DFT results

1. Ru in P63/mmc, unsupported (10-10) film with a thickness of 1.17 nm, made, 10 atomic layers thick, both surfaces Ru-terminated and cut 0.78 Å above the subsurface layer, top surface covered by an ordered N overlayer of 8.7 atoms nm⁻²: r2SCAN meta-GGA (remark: this method missed its lab check on elements' work functions; magnetic here, unlike the bulk, perhaps spuriously) average work function of the top and bottom surfaces 5.26 eV
2. gas-phase dissociative ionization e⁻ + Mo(EtCp)H2 → MoH2 + EtCp⁺ + 2 e⁻: r²SCAN-D4//ωB97X-D3(BJ) (remark: not checked against measurements; a ground state's spin is unsure) thermochemical threshold at 0 K 10.96 eV
3. formation of Al(CH3CH(CH2)CH3)2Cl* and Rh(PF3)2* from Al(CH3CH(CH2)CH3)2* and RhCl(PF3)2* on the Al/Rh termination of RhAl(110): harmonic transition-state theory on RPBE//rev-vdW-DF2 (remark: no saddle, as the path falls straight to the products) log10(kf/s⁻¹) at 200 °C, per site at unit coverages 12.0, log10(kf/s⁻¹) at 300 °C, per site at unit coverages 12.2, log10(kf/s⁻¹) at 400 °C, per site at unit coverages 12.3
4. amorphous InGaZnO4, Zn atom (neighbours O at 1.94, 1.95, 1.95 and 2.26 Å; nearest metal Zn at 3.15 Å; 2.22 Å from the defect) at an O vacancy (charge +2; the missing O was bonded to 2 Ga and 1 Zn; nearest metals Ga at 2.1 Å, Zn at 2.2 Å, Ga at 2.6 Å, Zn at 3.0 Å and In at 3.2 Å): r2SCAN meta-GGA (remark: not checked against measurements; a learned potential made the glass; without the cell's charged background, about 0.2 eV higher per unit of positive charge; with the core hole its sign may differ) initial-state ΔBE(Zn 1s) vs. the Zn mean in the defect-free film 0.09 eV, initial-state Zn 1s core-level binding energy shift relative to the same atom in the defect-free structure 0.62 eV
5. amorphous oxide of In and Zn in the atomic ratio 1:5, O atom (bonded to 1 In and 3 Zn at 1.94 to 2.26 Å), defect-free, melt-quenched sample 2: r2SCAN meta-GGA (remark: such values missed their lab check; a learned potential made the glass; the sign means little, as η is near 1) ¹⁷O QCC (C_Q) -2.59 MHz, ηQ 0.98
6. amorphous 3:1:2 indium-gallium-zinc oxide, Zn atom (bonded to 5 O; to 4 O without the defect; 3.89 Å from the defect) at interstitial H (charge -1; as a hydroxyl; nearest metals Zn at 2.3 Å, Zn at 2.5 Å, In at 2.6 Å, In at 2.6 Å and In at 2.9 Å): r2SCAN meta-GGA (remark: not checked against measurements; a learned potential made the glass; it may ionize in a larger cell; metals trap two of the electrons, and in HSE06 such forms are almost never as stable as charge +1; without the cell's charged background, about 0.2 eV higher per unit of positive charge; with the core hole its sign may differ) initial-state ΔBE(Zn 1s) vs. the Zn mean in the defect-free film -0.48 eV, initial-state Zn 1s core-level binding energy shift relative to the same atom in the defect-free structure -0.62 eV
7. the gas-phase dissociation HI⁺ → I⁺ + H: ωB97M-V//ωB97X-D3(BJ) (remark: not checked against measurements) ΔE of dissociation at 0 K 3.05 eV
8. the gas-phase dissociative ionization e⁻ + Te(iPr)2 → Te(iPr)⁺ + iPr + 2 e⁻: PBE0-D3(BJ)//ωB97X-D3(BJ) (remark: not checked against measurements) thermochemical threshold at 0 K 10.02 eV
9. amorphous oxide of Ga and Zn in the atomic ratio 2:1, O atom (bonded to 3 Ga at 1.83 to 2.03 Å), defect-free, melt-quenched sample 1: r²SCAN with semicore states (remark: such values missed their lab check; a learned potential made the glass) ¹⁷O QCC (C_Q) 5.92 MHz
10. the gas-phase reaction CH3CH2SH + Si(NH2)(OSiH3)3 → NH3 + Si(OSiH3)3(SCH2CH3), second reactant: a molecular model of an amino group on oxide; surface modeled: silicon oxynitride: transition-state theory with Eckart tunneling on ωB97M-V//ωB97X-D3(BJ) (remark: not checked against measurements) log10 rate constant (cm3 molecule-1 s-1, 100 °C, high-P limit) -31.8, log10 rate constant (cm3 molecule-1 s-1, 200 °C, high-P limit) -28.8, log10 rate constant (cm3 molecule-1 s-1, 300 °C, high-P limit) -26.7, log10 rate constant (cm3 molecule-1 s-1, 400 °C, high-P limit) -25.3
11. brookite TiO2 with 5 Sn for Ti in 8 formula units, one quasi-random cell, stress-free: DFT-LDA (remark: the same calculation in r2SCAN+rVV10 missed its lab check; these methods wrongly put other TiO2 phases below rutile; the brookite cell's phonons weren't tested) energy relative to rutile 93.5 meV per formula unit
12. HfO2:Si (Pca2₁, Si on 6.25% of cation sites), (111) film, +2% epitaxial strain, one Hf30Si2O64 SQS supercell: r²SCAN+rVV10 (remark: the polar phase is strongly distorted) mean Bader net atomic charge on silicon 3.30 e, mean Bader net atomic charge on hafnium 2.73 e, mean Bader net atomic charge on oxygen -1.38 e